First-principles data

Crystal & Symmetry & Theory & Result \\
\hline
triclinic C31H41ClCuN5O & P1 & r²SCAN+rVV10 & absolute value of the nuclear quadrupole coupling constant of oxygen 9.19 MHz; highest ν_NQR(O) 2.73 MHz; principal component of the electric field gradient at the chlorine site 8.05 ×10²¹ V/m²; EFG asymmetry parameter η at the Cl site 0.34; absolute value of the nuclear quadrupole coupling constant of chlorine 15.9 MHz; highest ν_NQR(Cl) 8.10 MHz \\
monoclinic C10H4Cl6N2 & C2/c & r²SCAN+rVV10 & effective mass mn* for electrons 6° away from the c axis 4.8 m_0; me* at 6° from the (100) plane normal 21 m_0; effective electron mass in the b direction 22 m_0 \\
rhombohedral Rb2Ba(SeO3)2 & R-3m & hybrid DFT (HSE06) & theoretical VBM–CBM gap 5.23 eV \\
monoclinic Li2CoBr4 & P2/m & hybrid DFT (HSE06) & maximum absolute local magnetic moment on Co (atomic-sphere integration) 2.69 μ_B \\